compound & space group & case & measured & theory & remark & result \\
\hline
SrCuO6I & P312 & neutral H interstitial, 27-atom cell & - & r2SCAN0 & - & calculated widest gap near the Fermi level 3.040 eV; calculated gap between filled and empty levels 3.040 eV; net spin moment of the cell 1 μB; largest spin moment on one atom 0.781 μB \\
Y4RuPt3 (110) & P4/mmm, tetragonal & 4.8 Å slab & - & PBEsol & - & surface energy 1.20 J/m2 \\
Y2ScAlO6 & C2/m & S substituting for O (3-fold site), 1 in 36 & - & HSE06 & - & calculated widest gap near the Fermi level 5.437 eV; calculated gap between filled and empty levels 5.437 eV \\
CdZn7S6Se2 & P3m1 & neutral Li interstitial, 48-atom cell, from the pure elements & - & HSE06 & doubtful: it includes the strain energy of another functional's geometry & formation energy 1.19 eV \\
VFeP & Pnma, orthorhombic & - & - & MS1 & - & density of states within about 0.4 eV of the Fermi level 0.543 states/eV per atom \\
Ti5Nb3CN7 & Cm, monoclinic & Bi_Ti (site 3 of 4), 1/10 substitution & - & optB88-vdW & doubtful: it includes the strain energy of another functional's geometry & substitution energy 9.05 eV \\
La5RuSn2 & - & slab model of the (010) surface, thickness t ≈ 12 Å (ordered-cell indices), Y substitution at the outermost La sites & - & HSE06 & - & calculated band gap 0.00 eV \\
Hf2NiAl3 & P63/mmc, hexagonal & - & - & r2SCAN+rVV10 & - & density of states within about 0.4 eV of the Fermi level 0.767 states/eV per atom \\
Au5Cu6Zn (001) & Immm, orthorhombic & 11.8 Å slab & - & HSE06 & - & calculated band gap 0.00 eV \\
Cs2LuAgF6 & Fm-3m, cubic & - & - & PBEsol & - & volume 18.9 Å³/atom \\
Ba2CuBiO6 & I4/mmm, tetragonal & Vac_Bi^0, 40-atom host supercell & - & BLYP & doubtful: the moment doesn't fit the electron count, so bands are partly filled on this k-mesh & net spin moment of the cell 2.478 μB; largest spin moment on one atom 0.322 μB \\
BaYNO & Pca21 & - & - & HSE06 & - & calculated smallest direct gap 2.939 eV \\
Ba4AlInSn2As2 & Pm & - & - & MACE-MPA-0 (machine-learned potential) & - & formation energy -0.72 eV/atom \\
Mg2GaGe (010) & P21/m, monoclinic & 4.0 Å slab & - & AM05 & - & work function 3.68 eV \\
YScRuAg & P4mm & (110) surface, 11.7 Å film & - & PBEsol & - & surface energy 1.40 J/m2 \\
Nb4N5 & I4/m, tetragonal & - & - & PBEsol & - & density of states within about 0.4 eV of the Fermi level 0.237 states/eV per atom \\
Sc10Ge4N3 & I4/mmm & neutral Ge vacancy (12-fold site), 34-atom cell, from the pure elements & - & OFR2 & doubtful: it includes the strain energy of another functional's geometry & formation energy 3.81 eV \\
VCo6Ge6 (10-11) & P6/mmm, hexagonal & 11.2 Å slab & - & PET-OMat-S (machine-learned potential) & - & surface energy 1.45 J/m2 \\
NiCuAl (010) & Cmcm, orthorhombic & 11.7 Å slab & - & HSE06 & - & work function 4.64 eV \\
ScIn2CrO6 & R3, rhombohedral & Mn_Cr, 1/4 substitution & - & r2SCAN+rVV10 & - & calculated widest gap near the Fermi level 0.746 eV; calculated gap between filled and empty levels 0.746 eV \\
W2SeTe3 & P21/m, monoclinic & - & - & r2SCAN+rVV10 & - & mean spacing of the layers 7.053 Å \\
HfZr3Nb & - & slab model of the (010) surface, thickness t ≈ 14 Å (ordered-cell indices), Ti substitution at the outermost Zr sites & - & HSE06 & - & work function 3.94 eV \\
MgSc2SnO6 & P-3m1 & - & - & BLYP & - & electron effective mass 0.60 m_e \\
tau-manganese aluminum & P4/mmm, tetragonal & Lu_Mn, 1/16 substitution & - & HSE06 & - & density of states within about 0.4 eV of the Fermi level 0.385 states/eV per atom; spin polarisation near the Fermi level -37.52 %; largest spin moment on one atom 3.917 μB \\
Zr2TiAl3 & P63/mmc & - & - & BEEF-vdW & - & density of states within about 0.4 eV of the Fermi level 0.960 states/eV per atom \\
NiRhF6 & R-3 & - & - & OFR2 & - & calculated widest gap near the Fermi level 1.316 eV; calculated gap between filled and empty levels 0.064 eV \\
beta-lead(IV) oxide & P42/mnm, tetragonal & - & a = 4.93, c = 3.37 Å (rutile), density = 9.4 g/cm³ (298 K) & r²SCAN & - & lattice constant a 4.993 Å; lattice constant c 3.414 Å; density 9.335 g/cm³; mean distance to the nearest neighbour 2.169 Å; shortest distance between two atoms 2.169 Å \\
Cd5SSe4 & I4/m, tetragonal & - & - & r²SCAN & - & volume 22.5 Å³/atom \\
Cu3Au-type PdCu3 & - & Co_Pd, 1/8 substitution & - & PBEsol & - & density of states within about 0.4 eV of the Fermi level 0.488 states/eV per atom; spin polarisation near the Fermi level -24.46 %; largest spin moment on one atom 1.495 μB \\
Li2CrCl4 & C2/c, monoclinic & Cd_Li (6-fold site), 1/8 substitution & - & r²SCAN & not the ground state & calculated widest gap near the Fermi level 0.634 eV; calculated gap between filled and empty levels 0.000 eV \\
W4Mo (100) & I4/m, tetragonal & 7.0 Å slab & - & HSE06 & - & density of states within about 0.2 eV of the Fermi level 0.705 states/eV per atom \\
TiAsS4 & P2/m & - & - & rev-vdW-DF2 & - & calculated band gap 0.00 eV \\